At the rev-vdW-DF2 level, the reaction Ti(N(CH3)2)Cl2* → TiCl2* + N(CH3)2* on Si-terminated C49-TiSi2(021) (axes a < c < b) shows a dTS(Ti-N), breaking bond of 2.95 angstrom, an absolute value of the transition-state imaginary frequency, frozen slab of 58 1/cm, a Bader charge on the adsorbate in the transition state (net) of -0.42 e and a ZPE correction to the forward barrier of -0.02 eV.